serrabrancaite (MnPO₄·H₂O) / derived from the RPA on the spins' coupling (on r²SCAN+U's orbitals) / absolute difference in energy between parallel spins and the best other order by the RPA 14 meV per magnetic atom
Mn3(PO4)2 (P21/c) / derived from the RPA on the spins' coupling (on r²SCAN+U's orbitals) / absolute difference in energy between parallel spins and the best other order by the RPA 9 meV per magnetic atom